Q: What does harmonic transition-state theory on RPBE//rev-vdW-DF2 give for the reaction Co(tmeda)Cl2* → Co(tmeda)Cl* + Cl* on Si-terminated CoSi2(111) precovered with 8.1 H per nm² (1.49 nm² cell, tmeda: tetramethylethylenediamine) (remark: the layer has a lower arrangement that the search missed; the barrier may be far too high, as the path may not begin at the reactant's lowest pose; the barrier may be far too high, as the top wasn't joined to the reactant; no saddle, as the path falls straight to the products; may be too fast, as any rise to the separated fragments isn't counted)?
A: The log10 of the reaction probability per collision from the gas (300 °C, if the layer doesn't block it) is -8.6.

Q: What does transition-state theory on r2SCAN+rVV10 give for the reaction S-S + NH3 → S-NH2 + H-S of one molecule with one S-S bond in vitreous GeS2 (at one 2.06 Å bond picked as typical, with the attacked S bonded to 1 S and 1 Ge, and the leaving S to 1 S and 1 Ge at an angle of 94° to the bond) (remark: not checked against measurements; a learned potential made the glass; other bonds change too; the highest of 2 saddles; includes a lasting rearrangement of the glass; no tunnelling or back reaction)?
A: The log10 of the rate per bond in s⁻¹ (in equilibrium with the gas at 1 bar, 400 °C) is -9.1 and the log10 of the rate per bond in s⁻¹ (in equilibrium with the gas at 1 bar, 900 °C) is -2.8.

Q: What does r2SCAN+rVV10 give for GeH4 adsorbed on Ge(100)-(2×1) with one OH and one H per dimer, all OH on the same side of the row (coverage 0.78 per nm², intact) (remark: not checked against measurements)?
A: The adsorption energy (negative if bound) is -0.29 eV.

Q: What does HSE06 give for a complex of a germanium-for-zirconium substitution and an aluminum-for-zirconium substitution (GeZr–AlZr) in monoclinic zirconium dioxide (space group P2_1/c, no. 14) (in its lowest form at each charge) (remark: its two charges lie on unlike sites or axes; not checked against measurements)?
A: The transition level above the valence band top at a hydrostatic volume change of -1.5% (-1/-3) is 4.042 eV, the transition level above the valence band top at a hydrostatic volume change of +1.5% (-1/-3) is 3.825 eV, the transition level above the valence band top at -2% biaxial strain in the (001) plane (-1/-3) is 4.339 eV, the transition level above the valence band top at +2% biaxial strain in the (001) plane (-1/-3) is 3.631 eV, the transition level above the valence band top at -1% strain under uniaxial stress along [100] (-1/-3) is 4.018 eV and the transition level above the valence band top at +1% strain under uniaxial stress along [100] (-1/-3) is 3.829 eV.

Task: estimate the r2SCAN with HSE06 band edges + a hydrogenic model with r2SCAN's band mass result for a silicon-for-gallium substitution (SiGa) in cubic ordered Ga0.25Al0.75P (space group P-43m, no. 215) (an ordered alloy) (remark: this method missed its lab check).
Answer: transition level above valence band (+1/0) 2.16 eV and transition level below conduction band (+1/0) 0.15 eV

Q: What does HSE06 give for interstitial H near the interface of SiO2 on Si(111) (9.0 Å into the Si from interface 2, bonded to 2 Si at charge +1, bonded to 1 Si at charge -1) (remark: one site in one model; this method missed its lab check)?
A: The effective correlation energy U (charge 0) is -0.24 eV.

Q: What does r²SCAN give for a substitutional O at the N dangling-bond site (two Si neighbours) close to the Si3N4/Al0.25Ga0.75N polar-face interfaces (1.8 Å into the amorphous Si3N4 from interface 2, the N face, (000-1), of Al0.25Ga0.75N against Si3N4) (remark: one site in one model; a metastable level in HSE06; a nearby site is lower; a lower state of another sort isn't counted; the defect moves or rebonds away from this site; the same calculation in HSE06 missed its lab check)?
A: The transition level above valence band of Al0.25Ga0.75N (-1/-2) is 1.74 eV.

Q: What does r²SCAN give for an O atom (bonded to 1 In, 1 Ga and 2 Zn; 3.38 Å from the defect) at interstitial H (charge +1; as a hydroxyl; nearest metals In at 2.4 Å, Zn at 2.4 Å, Zn at 2.5 Å, Zn at 2.6 Å and Zn at 2.7 Å) in amorphous In-Ga-Zn oxide (In:Ga:Zn = 2:1:3) (remark: not checked against measurements; a learned potential made the glass; without the cell's charged background, about 0.2 eV higher per unit of positive charge; with the core hole its sign may differ)?
A: The initial-state O 1s binding-energy shift (relative to its element's mean in the defect-free film) is 0.89 eV and the initial-state O 1s binding-energy shift (relative to the same atom without the defect) is 0.17 eV.

Q: What does optB88-vdW//rev-vdW-DF2 give for deligation of acetylacetonate, Al(acac)Cl2* → AlCl2* + acac*, on Al-terminated NiAl(100) (acac: acetylacetonate) (remark: the same calculation in rev-vdW-DF2 missed its lab check; DFT didn't follow the whole path)?
A: The energy of the transition state relative to the gas-phase reactant is -2.79 eV.

Task: estimate the LAK + Landauer transport result for Mg-decorated Σ11 (113)[1-10] STGB of FCC Al (substituting for Al, 2.52 solute atoms per nm²) (remark: the same calculation in r2SCAN missed its lab check on pure metals' clean boundaries; may not be converged).
Answer: specific resistance added to the clean boundary's 0.038 fΩ m², specific resistance 0.398 fΩ m², mean electron reflection probability 36.0 % and Landauer conductance per area 0.9033 ×10¹⁵ S/m²

Task: estimate the HISS result for an N-vacancy defect near the interface of pseudomorphically strained Al0.5Ga0.5N on GaN(0001) (6.1 Å into the GaN from interface 2, the N face, (000-1), of GaN against Al0.5Ga0.5N, at a site bonded to 4 Ga, Fermi level at the VBM of GaN, against N2 molecules) (remark: one site in one model; not checked against measurements).
Answer: formation energy (charge +3) -0.70 eV, formation energy (charge +2) 0.23 eV, formation energy (charge +1) 1.09 eV, formation energy (charge 0) 4.70 eV and formation energy (charge -1) 8.36 eV

Task: estimate the optB88-vdW//rev-vdW-DF2 result for the reaction Ru(CH3)Cp(CO)2* → Ru(CH2)Cp(CO)2* + H* on Ru(0001) precovered with 1.9 (Cp) per nm² (1.59 nm² cell) (remark: the same calculation in rev-vdW-DF2 missed its lab check on clean surfaces' barriers; the clean surface's value is doubtful).
Answer: energy of the transition state less that on the clean surface, both relative to the gas 0.18 eV

Task: estimate the harmonic transition-state theory on RPBE//rev-vdW-DF2 result for the reaction Mo((CH3)3CN)2Cl2* → Mo((CH3)3CN)Cl2* + (CH3)3CN* on Mo(110) precovered with 3.4 C2H5 per nm² (1.75 nm² cell) (remark: may be too fast, as any rise to the separated fragments isn't counted).
Answer: log10 of the reaction probability per collision from the gas (300 °C, if the layer doesn't block it) -20.1

Q: What does HSE06 on r2SCAN geometries give for an O atom (bonded to 3 Ga and 1 Zn; to 2 Ga and 1 Zn without the defect; 2.88 Å from the defect) at interstitial H (charge -1; as a hydroxyl; nearest metals Zn at 2.4 Å, Zn at 2.5 Å, Ga at 2.6 Å, Zn at 2.7 Å and Ga at 2.9 Å) in amorphous Ga-Zn-O with Ga:Zn = 1:1 (remark: such values missed their lab check; a learned potential made the glass; metals trap two of the electrons; the sign means little, as η is near 1)?
A: The quadrupole coupling C_Q of ¹⁷O is -3.19 MHz.

Task: estimate the rev-vdW-DF2 result for the band of the symmetric Si-N stretch of N bonded to Hf and two Si (one mode per cell) at the reacting site after the step N-HfCl(NH2)2* + NH3 → N-Hf(NH2)3* + HCl (earlier: HfCl4 binds at N-H and loses Cl as HCl, then NH3 replaces the grafted group's Cl with NH2, releasing HCl (twice)) on (0001)-oriented β-Si3N4 with 6.0 NH2 and 6.0 NH surface species per nm² (1.5 nm² cell) (remark: such values missed their lab check in r2SCAN+rVV10; the product may have lower forms; less sure, as it couples to atoms that were held).
Answer: harmonic wavenumber 808 cm-1

Task: estimate the r²SCAN result for Ni segregated to the coincidence interface between Mo(110) and Ti(0001) (most stable interstitial site, one solute atom per 1.05 nm², matched at 15:14 surface cells, rotated by 0.4°, Ti strained by 1.4% and -0.6%) (remark: not checked against measurements; an idealized interface, with no sites tried inside the Ti; the partner has distorted; may depend strongly on the coverage).
Answer: segregation energy from a substitutional site in bulk Mo (negative if bound) -2.01 eV

Task: estimate the HISS result for interstitial Cl near the interface of amorphous HfO2 on amorphous In3GaZn2O8 (0.3 Å into the amorphous In3GaZn2O8 from interface 2, bonded to 1 O + 1 Zn at charge +1, bonded to 2 Hf + 1 Zn at charge -1, Fermi level at the VBM of amorphous In3GaZn2O8, against Cl2 molecules) (remark: one site in one model; includes a wider rearrangement of the stack; the defect moves or rebonds away from this site; not converged with the cell's size; not checked against measurements).
Answer: formation energy (charge -1) 4.27 eV

Task: estimate the rev-vdW-DF2 result for the reaction SiH2Cl2* → SiH2Cl* + Cl* on Ni/Si-terminated NiSi(111) precovered with 1.9 Me-amd per nm² (1.54 nm² cell, Me-amd: N,N'-dimethylacetamidinate) (remark: this method missed its lab check on clean surfaces' barriers; the search may have missed a lower arrangement of the layer; getting through the layer probably has a higher barrier; an earlier saddle may be higher; the top lies below the separated reactants or products).
Answer: energy of the transition state relative to the gas-phase reactant -0.63 eV

Task: estimate the PBEsol on HSE06 geometries result for Mn on Mg's site in MgO (space group Fm-3m) (charge 0, spin 5/2, about Oh symmetry, nucleus: Mn with 6 O at 2.16 Å, part of the defect and with the most spin).
Answer: net spin on the atom (in its Voronoi cell) 4.448 electrons

Q: What does LAK on r2SCAN geometries give for a Ga atom (bonded to 4 O; 3.73 Å from the defect) at an O vacancy (charge 0; the missing O was bonded to 4 In; nearest metals In at 1.8 Å, In at 2.1 Å, In at 2.3 Å, In at 2.7 Å and Ga at 3.7 Å) in amorphous In-Ga-O with In:Ga = 2:1 (remark: such values missed their lab check; a learned potential made the glass; the sign means little, as η is near 1)?
A: The quadrupole coupling C_Q of ⁷¹Ga is 9.8 MHz.

Task: estimate the PBEsol result for Zn_Rh at the Σ3 (111)[1-10] STGB in CsCl-type RhAl (one solute atom per 0.61 nm²) (remark: not checked against measurements; the solute relaxes over 1 Å off that site).
Answer: segregation energy from a substitutional site in bulk RhAl (negative if bound) (most stable site) -1.33 eV

Task: estimate the HSE06-D3(BJ)//r2SCAN+rVV10 result for the etch step Cl2(g) → Cl (held as an anion, near the surface but with no covalent bond to it) + Cl (on its neighbour Si), with the surface's Si-Si parted (the first reaction of Cl2 near the Si-Si back bond of (*Si)2(*SiH)SiCl) on Si(100)-(2×1), with one H on each dimer atom (1.18 nm² cell) (remark: r2SCAN+rVV10 missed its lab check on barriers; a lower path may exist; a structure isn't fully relaxed; another bond may react more easily).
Answer: activation barrier (from the adsorbed state) 0.81 eV, transition-state energy (relative to the separated reactants) 0.51 eV, reverse barrier 0.92 eV and overall barrier (largest rise from any state to a later one) 0.81 eV

Task: estimate the r2SCAN ΔSCF on r2SCAN+rVV10 geometries result for an I atom (in I3Ti; bonded to Ti, and to Ir of the surface; one of 2 alike) of reacted TiI4 (split into I3Ti (on Ir and O) and I (on Ir)) on Ir(111) with one fcc-bound O atom per four top-layer Ir atoms (2×2 periodicity) (coverage 0.98 per nm²) (remark: not checked against measurements; other products may be lower).
Answer: core-level I 3d5/2 binding-energy shift (relative to I bonded to Ti in gaseous titanium tetraiodide, after adding the adsorbate-free surface's work function) -1.54 eV, initial-state part of the I 3d5/2 shift (relative to I bonded to Ti in gaseous titanium tetraiodide, after adding the adsorbate-free surface's work function) 0.67 eV and final-state (screening) part of the I 3d5/2 shift (relative to I bonded to Ti in gaseous titanium tetraiodide, after adding the adsorbate-free surface's work function) -2.21 eV

Q: What does PBEsol + non-self-consistent spin-orbit coupling on rescaled r2SCAN geometries give for a self-supporting film (orientation (112), thickness 0.66 nm) of tetragonal niobium phosphide (space group I4_1md, no. 109) (6 atomic layers, unlike faces with the top one Nb-terminated, with 3.4 F atoms/nm² adsorbed in an ordered layer on the top face) (remark: functionals differ widely on its moments)?
A: The density of states at the Fermi level (per atom of the conductor) is 0.750 states/(eV atom).

Q: What does harmonic transition-state theory on rev-vdW-DF2 give for dissociation of adsorbed Ti(C6H6)2 into adsorbed Ti(C6H6) and C6H6 on the Si-terminated (111) surface of C54 TiSi2 carrying 3.9 N(CH3)2 per nm² (1.82 nm² cell) (remark: this method missed its lab check on clean surfaces' barriers; the barrier may be too high, as the path starts above the reactants' lowest state; the layer rearranges into a higher form than its reference, and a lower one may exist; the search may have missed a lower arrangement of the layer; DFT didn't follow the whole path; may be too fast, as any rise to the separated fragments isn't counted)?
A: The log10 of the forward rate constant in s⁻¹ (200 °C) is -11.8, the log10 of the forward rate constant in s⁻¹ (300 °C) is -7.8, the log10 of the forward rate constant in s⁻¹ (400 °C) is -5.0 and the log10 of the reaction probability per collision from the gas (300 °C, if the layer doesn't block it) is -20.2.

Q: What does B3LYP-D4/C-PCM give for the second intermediate in the aqueous cleavage of the Si-O bond of SiF3-OAl(OH)3⁻ (a cluster model of a silicate of Al) by H3PO4 (3 further explicit waters, etchant at 1 mol/L, associative path; at this point: adduct)?
A: The Si-O distance (bond to the leaving group) is 1.709 Å.

Task: estimate the PBE0-D3(BJ)//ωB97X-D3(BJ) result for gas-phase ligand exchange between GeH4 and Al(CH3)2Cl to form GeH3Cl and AlH(CH3)2 (remark: not checked against measurements).
Answer: reaction enthalpy at 298 K 106.3 kJ/mol

Q: What does LAK on r2SCAN geometries give for InGaZnO4 (R3m) with W on 4% of the In sites (4.9×10²⁰ cm⁻³) (crystal with Ga and Zn in separate layers, periodic array of neutral dopants, at the undoped r2SCAN lattice, site symmetry 3m, no spin-orbit coupling) (remark: not checked against measurements; dopant states pin the Fermi level, so the carrier count is an estimate)?
A: The magnetic moment per dopant is 2.38 μB, the magnetic moment on W is 1.85 μB and the magnetic moment on W's neighbors is 0.01 μB.

Q: What does TASK on r2SCAN geometries give for cubic BN (F-43m) doped with Sn on 3.12% of the B sites (2.7×10²¹ cm⁻³) (periodic array of neutral dopants, at the undoped r2SCAN lattice, no spin-orbit coupling) (remark: the same calculation in HSE06 missed its lab check)?
A: The optical effective mass (undoped host with as many electrons in rigid bands) is 0.420 m_e and the unscreened plasma energy (undoped host with as many electrons in rigid bands) is 2.95 eV.

Q: What does LAK on r2SCAN geometries give for an O atom (bonded to 1 In, 2 Ga and 1 Zn; 3.83 Å from the defect) at an O vacancy with one H 3.9 Å away (charge -1; as H on metal; the missing O was bonded to 1 Ga and 3 Zn; the metals nearest to the vacant site are Ga at 1.6 Å, Zn at 1.6 Å, Ga at 2.0 Å, Ga at 3.2 Å and Ga at 3.3 Å) in In-Ga-Zn oxide (amorphous, 1:3:2 metal atomic ratio) (remark: such values missed their lab check; a learned potential made the glass; it may ionize in a larger cell; metals trap two of the electrons, and in HSE06 such forms are almost never as stable as charge +1)?
A: The quadrupole coupling C_Q of ¹⁷O is 3.52 MHz.

Q: What does LAK on r2SCAN geometries give for an O atom (bonded to 1 Ga and 2 Zn; 3.08 Å from the defect) at interstitial H (charge -1; as a hydroxyl; nearest metals Ga at 2.5 Å, Zn at 2.6 Å, Ga at 2.7 Å, Zn at 2.7 Å and Zn at 2.7 Å) in amorphous Ga-Zn-O with Ga:Zn = 1:2 (remark: such values missed their lab check; a learned potential made the glass; metals trap two of the electrons, and in HSE06 such forms are almost never as stable as charge +1)?
A: The quadrupole coupling C_Q of ¹⁷O is 2.41 MHz.

Q: What does RPBE//r2SCAN+rVV10 give for the etch step CH2F2(g) → CH2F (on 1 S) + F (on 1 Zn) (CH2F2 breaking its C-F bond) on zb-ZnS(110), bare (1.22 nm² cell) (remark: not checked against measurements)?
A: The adsorption energy before reaction (negative if bound) is 0.10 eV and the reaction energy (from the separated reactants to the product) is 0.59 eV.